First-principles data

Within r²SCAN+U, Li2CoCrO4 (R-3m) is found to have a magnetic moment of 0.00 μB/atom. NiPd (P4/nmm) was studied in PBEsol, where its magnetic moment equals 0.49 μB/atom. ThCr2Si2-type BaNi2As2 was studied in PBEsol, where its magnetic moment equals 0.00 μB/atom. Cs2CrO4 (C2/m) was studied in PBE, where its magnetic moment equals 0.00 μB/atom.